crystal	space group	case	functional	remark	result
silicon (Si)	Fd-3m, cubic	La_i at the Lomer dislocation, Burgers vector 1/2⟨110⟩, line along ⟨110⟩, glide plane (001), core structure: 5/7 ring, one defect per 15.4 Å of line	HSE06 on r2SCAN geometries	the same calculation in r2SCAN missed its lab check; the clean core has a lower form, which was corrected for; the crystal between the cell's cores is strongly sheared	dislocation binding energy for a Fermi level 0.23 eV above the valence band maximum, positive if attractive 3.99 eV; dislocation binding energy for a Fermi level 0.93 eV above the valence band maximum, positive if attractive 4.03 eV
reaction [Ru(C3H4N2)(H2O)5]²⁺ ⇌ [Ru(C3H4N2)(OH)(H2O)4]⁺ + H⁺ in aqueous solution	-	ligand, in any protonation state: imidazole	ωB97M-V/SMD//B3LYP-D4 with 12 explicit outer waters	this method missed its lab check; the method's mean absolute error on like measurements is 1.6 log units	ionisation constant pKa at 25 °C 8.3; standard free energy of reaction (ΔG°_r, 25 °C) 47.2 kJ/mol
tetragonal (P42/nmc) ZrO2 with Ca on 3.12% of the cation sites and Nb on 6.25% of the cation sites	-	stress-free, one quasi-random Zr29Nb2CaO64 cell	r2SCAN+rVV10	-	Nb effective coordination number 4.4; average bond distance of Nb to its bonded neighbors 1.924 angstrom; Zr effective coordination number 6.8; average bond distance of Zr to its bonded neighbors 2.157 angstrom; Ca effective coordination number 7.7; average bond distance of Ca to its bonded neighbors 2.340 angstrom
a bilayer of α-In2Se3 (fourfold side up) on α-In2Se3 (fourfold side down) in AbBcA BaCcB stacking	-	at +2% biaxial strain, sites lettered from the bottom, anions in capitals	HSE06 on r2SCAN+rVV10 geometries	not checked against measurements	calculated electronic band gap 1.18 eV
a free-standing (0001) film of 6 cation layers cut from hexagonal (P-3m1) La2O3	-	indexed on a 3.9 × 3.9 × 6.1 Å cell, bare	LDA on r2SCAN+rVV10 geometries	not checked against measurements	surface energy (mean of both faces) 0.96 J/m2; energy relative to the bulk hexagonal (P-3m1) phase 267.5 meV per cation; magnitude of the vacuum-level offset between the two faces 0.00 eV
the gas-phase dissociative electron attachment e⁻ + BH3(PH3) → BH2(PH3)⁻ (rearranged) + H	-	-	PBE0-D3(BJ)//ωB97X-D3(BJ)	not checked against measurements	thermochemical threshold at 0 K 0.99 eV
α-AlF3(01-12) at its fivefold site	-	ligand transfer F* + BBr3 → Br* + BFBr2, which hands Br to a top Al atom (originally bonded to 5 F), 1.92 nm² cell	r2SCAN+rVV10	-	ZPE(TS) − ZPE(adsorbed state) -0.01 eV; zero-point correction to the apparent activation barrier, measured from the separated reactants 0.03 eV; zero-point vibrational energy correction to the adsorption energy before reaction 0.04 eV
quartz (silica)	P3_221, trigonal	Si-site Cr (CrSi), charge -2, spin 2, about C2 symmetry, nucleus: O with 1 Si at 1.56 Å and 1 Cr at 1.98 Å, 1.98 Å from the atom with the most spin, mean of 2 alike	r2SCAN on HSE06 geometries	in a test radical the isotropic part was over 25% off the all-electron value	¹⁷O Fermi contact term 0.59 MHz; oxygen-17 anisotropic hyperfine constant b, defined by A∥ = a + 2b 1.03 MHz
gaseous BCl2(NHMe)	-	name: dichloro(methylamino)borane	CCSD(T)//ωB97X-D3(BJ)	not checked against measurements	adiabatic IE 9.79 eV
reaction Mo(C6H6)2* + O* → Mo(C6H6)* + cyclo[CH(O)CHCHCHCHCH]* on Mo(110)	-	-	r2SCAN+rVV10//rev-vdW-DF2	this method puts whole depositions too far uphill	reaction energy relative to isolated adsorbed species, without coadsorbate interactions -1.69 eV
amorphous Si3N4 film surface with NH2 and NH site densities of 4.3 and 4.3 nm⁻², respectively	-	MoCl5 adsorbed on a full inhibitor layer of acetic acid (bound by AcOH + NH2* → C2H3O2* + NH3; 4.3 per nm²), less one molecule per cell,, 1.16 nm² supercell	transition-state theory on HSE06-D3(BJ)//r2SCAN+rVV10	not checked against measurements; one patch of a glass that a learned potential made; the slab has a lower form; with estimated vibrations	molecular desorption activation energy from the local Arrhenius slope at 400 °C 1.27 eV; log10 k_des (k_des in s⁻¹) for desorption of the intact molecule at 250 °C 6.8; log10 k_des (k_des in s⁻¹) for desorption of the intact molecule at 400 °C 9.6; log10 k_des (k_des in s⁻¹) for desorption of the intact molecule at 550 °C 11.3
gas-phase reaction Rh(thd)3 + NH3 → Rh(NH2)(thd)2 + Hthd	-	thd: 2,2,6,6-tetramethyl-3,5-heptanedionato	ωB97M-V//PBE0-D3(BJ)	not checked against measurements; the saddle lies below the separated products; a lower saddle may have been missed; the barrier from the reactants' complex may be much higher	enthalpy of activation at 298 K (one step, relative to separated reactants) 110.9 kJ/mol; single-step activation free energy from separated reactants at 298 K and 1 bar 153 kJ/mol; single-step activation free energy from separated reactants at 500 K and 1 bar 184 kJ/mol; single-step activation free energy from separated reactants at 700 K and 1 bar 214 kJ/mol
adsorbate-free Ru(0001)	-	surface Ru atom (bonded to 9 Ru, and to S of the adsorbate; level with the adsorbate-free surface's top heavy atom; one of 2 alike) beside intact adsorbed BuSH, surface concentration Γ = 0.99 nm⁻²	r2SCAN+rVV10	at best metastable, as a reacted form is lower	min. Ru-Ru bond distance 2.62 angstrom; maximum bond distance r_max(Ru–Ru) 2.75 angstrom; Ru–S bond length to the adsorbate 2.30 angstrom
non-crystalline Si2N2O	-	one triplet O2 molecule, in the limiting constriction of one cell, whose centre lies 1 Å from the nearest atom of the undistorted network, shortest contact 2.14 Å for O···O	transition-state theory on r2SCAN+rVV10	not checked against measurements; a learned potential made the glass; the search can miss sites where the gas takes an electron or reacts; for the intact gas, which may also react with the glass; the gas reacts beyond the saddle; the gas is partly an ion, which semilocal DFT favours; another electronic state may be lower; uncertain by an order of magnitude or more; a real film may be far more permeable	log_10 of the 25 °C dilute-gas permeability through that cell, expressed in mol s⁻¹ m⁻¹ Pa⁻¹ -105.9; log_10 of the 200 °C dilute-gas permeability through that cell, expressed in mol s⁻¹ m⁻¹ Pa⁻¹ -72.5; log_10 of the 400 °C dilute-gas permeability through that cell, expressed in mol s⁻¹ m⁻¹ Pa⁻¹ -55.5; log_10 of the 900 °C dilute-gas permeability through that cell, expressed in mol s⁻¹ m⁻¹ Pa⁻¹ -38.3
gas-phase TeOF2 fragmenting into TeF2 and atomic oxygen	-	-	B2GP-PLYP-D3(BJ)//ωB97X-D3(BJ)	not checked against measurements	energy required to break the bond at T = 0 K 4.34 eV
Mo2N	I41/amd	free-standing 0.37 nm thick (101) film, 6 atomic layers, both faces Mo-terminated and cut 0.94 Å above the next Mo/N layer	RPBE on rescaled r2SCAN geometries	-	N(EF) 0.872 states/(eV atom)
gallium arsenide (GaAs)	-	defect pair of As-site N and a vacancy on the As sublattice (NAs–VAs), charge 0, spin 1/2, about C1 symmetry, nucleus: Ga with 1 N at 2.04 Å and 3 As at 2.49 to 2.50 Å, 3.41 Å from the atom with the most spin	DD-PBE0 on HSE06 geometries	this charge is never the stable one; the isotropic part lacks core polarization	isotropic hyperfine parameter a(⁶⁹Ga) 100 MHz; ⁶⁹Ga anisotropic hyperfine parameter b (A∥ = a + 2b) 4.45 MHz
HfCp2Cl2 adsorbed on bare W(110)	-	intact molecule, surface coverage 0.88 nm^-2	r2SCAN+rVV10 in VASP	this method missed its lab check; at best metastable, as a reacted form is lower in r2SCAN+rVV10	adsorbate binding energy Eb (more negative = stronger binding) -2.28 eV
alpha-Al2O3	R-3c	As on O's site, charge 0, spin 1/2, about C2 symmetry, nucleus: Al with 6 O at 1.86 to 1.97 Å, 4.72 Å from the atom with the most spin, mean of 2 alike	r2SCAN on HSE06 geometries	the isotropic part lacks core polarization	²⁷Al isotropic hyperfine coupling constant 14.4 MHz; axial hyperfine coupling constant b of ²⁷Al with A∥ = a + 2b 1.47 MHz
non-crystalline TiO2 with 4.1 surface OH groups per square nanometer	-	reaction [C4H12NSi]* + Ru(tmm)(CO)3 → [C4H12NSi]Ru(tmm)(CO)2* + CO (Ru(tmm)(CO)3 = tricarbonyl(trimethylenemethane)ruthenium) at a full inhibitor layer of bis(dimethylamino)dimethylsilane (bound by SiMe2(NMe2)2 + H* → SiC4H12N* + C2H7N; 2.0 per nm²), less one molecule per cell,, 1.46 nm² supercell	rev-vdW-DF2//r2SCAN+rVV10	not checked against measurements; an unconfirmed saddle; one patch of a glass that a learned potential made	ΔE‡ relative to the separated reactants 1.59 eV; energy barrier with respect to the adsorbed state 2.20 eV
TiSi2	Fddd	free-standing 1.07 nm thick (001) film, with a the shortest axis and c the longest, 5 atomic layers	r2SCAN meta-GGA	magnetic here, unlike the bulk, perhaps spuriously	relaxed interlayer distance between layers 1 and 2 from the top 2.116 angstrom; relaxed interlayer distance between layers 2 and 3 from the top 2.137 angstrom; relaxed interlayer distance between layers 3 and 4 from the top 2.137 angstrom
a-SiCN:H (39 at.% H, Si36N22C28H54)	-	reaction Si-C + HCl → Si-Cl + H-C of one molecule with one Si-C bond, single representative site, bond length 1.85 Å, nearest neighbors 1 H, 1 N and 2 C for the attacked Si and 1 H and 3 Si for the leaving C, whose other bonds lie at 106°, 110° and 116° to the breaking bond	transition-state theory on r2SCAN+rVV10	not checked against measurements; the glass is a bond-switching model; may be several orders of magnitude too high; the highest of 2 saddles; rough, as the saddle's unstable mode wasn't resolved; no tunnelling or back reaction	log10 of the rate constant in s⁻¹ from the pre-reaction complex at 25 °C -26.6; log10 per-bond rate (s⁻¹, equilibrated with 1 bar of gas, 25 °C) -30.4
amorphous Ga-Zn oxide (Ga:Zn = 1:2)	-	Zn atom (bonded to 4 O; 3.22 Å from the defect) at interstitial H (charge -1; as a hydroxyl; nearest metals Zn at 2.5 Å, Zn at 2.7 Å, Zn at 2.8 Å, Ga at 2.9 Å and Ga at 3.0 Å)	r2SCAN meta-GGA	not checked against measurements; a learned potential made the glass; it may ionize in a larger cell; metals trap two of the electrons, and in HSE06 such forms are almost never as stable as charge +1; without the cell's charged background, about 0.2 eV higher per unit of positive charge; with the core hole its sign may differ	ΔEB(Zn 1s, initial state) with respect to the pristine-film Zn average -0.42 eV; ΔEB(Zn 1s, initial state) with respect to the same site in the defect-free cell -0.25 eV
adsorbate-free Cu(111)	-	I atom (bonded to Zr, and to 3 Cu of the surface; one of 2 alike) of intact adsorbed ZrI4, surface concentration Γ = 1.14 nm⁻²	PBEsol ΔSCF on r2SCAN+rVV10 geometries	not checked against measurements	I 3d5/2 XPS chemical shift referenced to I bonded to Zr in the free ZrI4 molecule after addition of the adsorbate-free surface's work function -1.49 eV
Al_5 cluster on H-terminated 4H-SiC(0001) (one H per top-layer Si atom)	-	without surface reaction	rev-vdW-DF2	the same calculation in r2SCAN+rVV10 missed its lab check; a larger cell may hold a lower, longer shape; rests on an intact structure that is metastable against reacting with the surface	energy of the heaped or upright form less the flat-lying form -0.10 eV
gaseous HfCpCl⁻	-	doublet, anion of: chloro(cyclopentadienyl)hafnium	ωB97X-D3(BJ)	-	Hirshfeld partial charge on hafnium -0.09 e; Hirshfeld (stockholder) charge of coordinated cyclopentadienyl -0.52 e; Hirshfeld partial charge on chlorine -0.39 e; Hirshfeld spin density on Hf 0.79; Cp spin population (Hirshfeld) 0.21; Hirshfeld spin density on Cl 0.00
tetragonal Mo5Si3	I4/mcm	-	rev-vdW-DF2	not checked against measurements	Gibbs formation energy at 200 °C, harmonic phonons -0.369 eV per atom; Gibbs formation energy at 300 °C, harmonic phonons -0.369 eV per atom; Gibbs formation energy at 400 °C, harmonic phonons -0.369 eV per atom
amorphous Ga-Zn oxide (Ga:Zn = 5:1)	-	Zn atom (bonded to 4 O; 2.92 Å from the defect) at an O vacancy holding two H (charge +2; as one H on metal and a hydroxyl; the missing O was bonded to 2 Ga and 2 Zn; nearest metals Ga at 1.8 Å, Zn at 2.2 Å, Ga at 2.3 Å, Zn at 2.5 Å and Ga at 3.2 Å)	HSE06 on r2SCAN geometries	such values missed their lab check; a learned potential made the glass	electric quadrupole interaction constant C_Q(⁶⁷Zn) 14.6 MHz
bixbyite indium oxide	Ia-3, cubic	defect pair of In-site Mg and a vacancy on the O sublattice (MgIn–VO), charge +2, spin 1/2, on the In site with 6 O at a mean 2.19 Å, about C1 symmetry, nucleus: In with 6 O at 2.17 to 2.19 Å, 3.68 Å from the atom with the most spin	PBEsol on HSE06 geometries	-	CQ(¹¹⁵In) 145 MHz; N↑ − N↓ in the atom's Voronoi cell -0.003 electrons
aqueous conversion of [Ga(HCO3)(OH)(H2O)4]⁺ (octahedral, singlet, ligand bound by 1 O, protonated at O) to [Ga(HCO3)(OH)(H2O)3]⁺ (octahedral, singlet, ligand bound by 2 O, protonated at O)	-	balanced by liquid water; ligand, in any protonation state: carbonate	LC-ωPBE-D3(BJ)/SMD//B3LYP-D4 with no outer waters	not checked against measurements	standard Gibbs energy change (ΔG°, 25 °C) 5.1 kJ/mol
amorphous multicomponent oxide with In, Ga and Zn cations in a mole ratio of 3:1:1	-	O atom (bonded to 1 In and 3 Zn; 3.70 Å from the defect) at an O vacancy holding two H (charge 0; as two H on metals; the missing O was bonded to 2 In and 2 Zn; nearest metals Zn at 1.9 Å, In at 2.2 Å, Zn at 2.5 Å, In at 2.5 Å and Zn at 3.0 Å)	HSE06 on r2SCAN geometries	such values missed their lab check; a learned potential made the glass	oxygen-17 quadrupolar coupling C_Q 1.17 MHz
gas-phase electron-impact dissociative ionization e + TaOF3 → TaF3⁺ + O + 2e	-	-	B2GP-PLYP-D3(BJ)//ωB97X-D3(BJ)	not checked against measurements	thermochemical threshold at 0 K 16.27 eV